DFT results

## InNdNi2 (Pmma)
DFT (r2SCAN) results
shear elastic modulus: 37.8 GPa
Young's modulus: 99.5 GPa
Poisson coefficient: 0.32
density: 8.40 g/cm^3
bulk modulus: 90.2 GPa
universal elastic anisotropy index: 2.6

## PdTmZn (P-62m)
DFT (r2SCAN) results
shear elastic modulus: 26.4 GPa
Young's modulus: 72.9 GPa
Poisson coefficient: 0.38
density: 10.1 g/cm^3
bulk modulus: 102 GPa
universal elastic anisotropy index: 0.45

## BaAgZnAs2 (I-4m2)
DFT (r2SCAN) results
shear elastic modulus: 18.5 GPa
Young's modulus: 49.8 GPa
Poisson coefficient: 0.35
density: 6.54 g/cm^3
bulk modulus: 52.8 GPa
universal elastic anisotropy index: 0.99

## Cu3Er2RbS5 (Cmcm)
DFT (r2SCAN) results
shear elastic modulus: 37.1 GPa
Young's modulus: 92.7 GPa
Poisson coefficient: 0.25
density: 5.78 g/cm^3
bulk modulus: 61.5 GPa
universal elastic anisotropy index: 0.28

## BiPt2 (C2/m)
DFT (r2SCAN) results
shear elastic modulus: 18.9 GPa
Young's modulus: 52.5 GPa
Poisson coefficient: 0.39
density: 15.8 g/cm^3
bulk modulus: 58.2 GPa
universal elastic anisotropy index: 3.9

## B2O25S6Zn4 (P-3)
DFT (r2SCAN) results
shear elastic modulus: 38.2 GPa
Young's modulus: 96.2 GPa
Poisson coefficient: 0.26
density: 3.49 g/cm^3
bulk modulus: 66.2 GPa
universal elastic anisotropy index: 0.37

## Ir4Ga8B (I41/acd)
DFT (r2SCAN) results
shear elastic modulus: 84.6 GPa
Young's modulus: 220 GPa
Poisson coefficient: 0.30
density: 11.6 g/cm^3
bulk modulus: 182 GPa
universal elastic anisotropy index: 0.06

## YRhCu (Cmcm)
DFT (r2SCAN) results
shear elastic modulus: 39.3 GPa
Young's modulus: 106 GPa
Poisson coefficient: 0.35
density: 7.94 g/cm^3
bulk modulus: 119 GPa
universal elastic anisotropy index: 0.54

## K2S6Sc2Te (C2/m)
r2SCAN+rVV10 results
shear elastic modulus: 26.2 GPa
Young's modulus: 65.1 GPa
Poisson coefficient: 0.24
density: 2.93 g/cm^3
bulk modulus: 40.6 GPa
universal elastic anisotropy index: 0.99

## In3IrPd2Y3 (P-62m)
DFT (r2SCAN) results
shear elastic modulus: 26.6 GPa
Young's modulus: 73.4 GPa
Poisson coefficient: 0.38
density: 8.63 g/cm^3
bulk modulus: 99.2 GPa
universal elastic anisotropy index: 0.92

## Ba2CuO3 (Immm)
DFT (r2SCAN) results
shear elastic modulus: 40.9 GPa
Young's modulus: 107 GPa
Poisson coefficient: 0.31
density: 6.28 g/cm^3
bulk modulus: 91.1 GPa
universal elastic anisotropy index: 0.16

## Ag5MgZn4 (P4/mmm)
DFT (r2SCAN) results
shear elastic modulus: 29.8 GPa
Young's modulus: 81.1 GPa
Poisson coefficient: 0.36
density: 8.57 g/cm^3
bulk modulus: 97.1 GPa
universal elastic anisotropy index: 5.9

## CMoNTa (Imm2)
DFT (r2SCAN) results
shear elastic modulus: 265 GPa
Young's modulus: 638 GPa
Poisson coefficient: 0.20
density: 11.9 g/cm^3
bulk modulus: 358 GPa
universal elastic anisotropy index: 0.06

## Te4TiZr (C2/m)
r2SCAN+rVV10 results
shear elastic modulus: 19.8 GPa
Young's modulus: 48.3 GPa
Poisson coefficient: 0.22
density: 6.17 g/cm^3
bulk modulus: 26.4 GPa
universal elastic anisotropy index: 1.2

## Al4Cu3PdY2 (P-4m2)
DFT (r2SCAN) results
shear elastic modulus: 42.7 GPa
Young's modulus: 113 GPa
Poisson coefficient: 0.32
density: 5.57 g/cm^3
bulk modulus: 104 GPa
universal elastic anisotropy index: 0.42

## AuIn4Pd (P4/mmm)
DFT (r2SCAN) results
shear elastic modulus: 27.1 GPa
Young's modulus: 73.2 GPa
Poisson coefficient: 0.35
density: 9.32 g/cm^3
bulk modulus: 81.3 GPa
universal elastic anisotropy index: 0.06